When the Li(Mg)–Na(Mg) complex in magnesium monoxide (charge 0, spin 1, about C2v symmetry, nucleus: Na with 6 O at 2.20 to 2.27 Å, part of the defect, 2.27 Å from the atom with the most spin) is calculated with DD-PBE0 on HSE06 geometries (remark: HSE06, which gave the structure, may spread the hole too far), the sodium-23 electric quadrupole coupling constant eQV_zz/h is -3.31 MHz and the Voronoi spin population of the atom is 0.005 electrons.